{"formula": "In4AlN4As", "sg": "R3m, no. 160", "xc": "r2SCAN", "mass density [g/cc]": 6.185, "average nearest-neighbor distance [angstrom]": 2.132, "cell length a [angstrom]": 3.554, "cell length c [angstrom]": 45.45, "N-site bond length averaged over the 4 nearest neighbours [angstrom]": 2.142}